{"formula": "24R-CSi", "xc": "r2SCAN meta-GGA", "Si c-axis RMS displacement at 298 K [Å]": 0.049, "rms displacement of Si perpendicular to c at 298 K [Å]": 0.049, "C c-axis RMS displacement at 298 K [Å]": 0.054, "rms displacement of C perpendicular to c at 298 K [Å]": 0.054}
{"formula": "CuAlP2S6", "sg": "R3", "xc": "r²SCAN+rVV10", "remark": "without LO-TO splitting", "highest optical phonon frequency at Γ [cm^-1]": 575}
{"formula": "AsMgPSn", "sg": "I2₁2₁2₁, orthorhombic", "xc": "r²SCAN+rVV10 and r²SCAN", "remark": "signs depend on the cell's orientation", "d14 [pC/N]": 2.9, "d25 [pC/N]": 2.9, "d36 [pC/N]": 3.0}
{"formula": "PbC10N2H8Br2", "sg": "C2/m", "xc": "r²SCAN+rVV10 and r²SCAN", "Frohlich constant for electrons": 7.00, "Fröhlich α (holes)": 5.73, "average longitudinal optical (LO) phonon energy [meV]": 16}